First-principles data

Compound; Case; Theory; Remark; Result
Au on Si's site with added H near the interface of SiO2 on Si0.75Ge0.25(001) strained to Si; 3.6 Å into the Si0.75Ge0.25 from interface 1; HSE06 hybrid DFT; "one site in one model; not checked against measurements"; "transition level above valence band of Si0.75Ge0.25 (0/-1) 0.35 eV; transition level above valence band of Si0.75Ge0.25 (-1/-2) 0.87 eV"
N on Si's site near the interface of pseudomorphic Si0.75Ge0.25 on Si(001); 0.3 Å into the Si from interface 1, at a site bonded to 4 Si; TASK; "one site in one model; the same calculation in HSE06 missed its lab check"; transition level above valence band of Si0.75Ge0.25 (0/-1) 0.52 eV